Simulation summary

[r2SCAN ΔSCF on r2SCAN+rVV10 geometries] bare Ir(111), surface Ir atom (bonded to 9 Ir, and to C and Co of the adsorbate; level with the adsorbate-free surface's top heavy atom) beside intact adsorbed CoCp(CO)2, coverage 0.98 per nm² (remark: its lab check passed, but had no case like this; partly dissociated, with a bond stretched by over 18%; at best metastable, as a reacted form is lower): Ir 4f7/2 core-electron binding energy (CEBE) from EF on a scale anchored to one measured line = 60.61 eV, Ir 4f7/2 binding energy shift relative to the substrate peak = -0.19 eV, Ir 4f7/2 CLS in the initial-state approximation, relative to the substrate peak = -0.29 eV, screening component of the substrate-referenced iridium 4f7/2 binding-energy shift = 0.10 eV